Computed values

Formula & Space group & Case & Functional & Result \\
\hline
tetragonal SnCd4Se5 & I-4 & under biaxial strain of +3% in the (001) plane, other dimensions fixed & r2SCAN & lowest ω_opt(Γ) (< 0 if imaginary) 43.41 cm⁻¹; orientationally averaged electronic relative permittivity εr,∞ 7.045; directionally averaged long-wavelength refractive index 2.654 \\
rhombohedral InGaS2 & R3m & +1% axial strain along [0001] at fixed cross-section & HSE12 & theoretical smallest direct gap 2.372 eV \\
monoclinic Li2LaBiSe2S2 & P2/m & - & r2SCAN & mean interatomic distance between selenium and its 6 nearest neighbouring atoms 2.883 Å; mean interatomic distance between sulfur and its 6 nearest neighbouring atoms 2.881 Å \\
tetragonal Pt5Au & P4/mmm & pressurized to 10 GPa & LDA & mean atomic volume 14.7 Å³ per atom \\
Na2HgSiS4 & I-42m & -1.5% uniaxial strain along [110] & SCAN & theoretical smallest direct gap 2.037 eV \\
monoclinic Li2TlAlSe2S2 & C2 & - & r2SCAN0 & theoretical band gap 3.01 eV \\
Mo2GaC MAX phase & - & - & LDA & density of electronic states g(E) within roughly 0.2 eV on either side of the Fermi level 0.576 states/eV per atom \\
tetragonal Ba2RuRhPb2 & P-4m2 & - & PET-MAD-S 1.6 (machine-learned potential) & lowest ω_opt(Γ) (< 0 if imaginary) 50.97 cm⁻¹ \\